- Sr2Ir4Ga3Sn in P-4m2: r2SCAN meta-GGA CIE L* 82, CIELAB red-green coordinate a* -1, b* value 4, metric chroma C*$_{ab}$ 5